1. Sn₈CrY₂ (space group P4/mmm): DFT-PBE calculated lowest unoccupied minus highest occupied band energy on the Brillouin-zone sampling grid (can exceed the band gap, 0 if smaller than 0.1 eV) 0.00 eV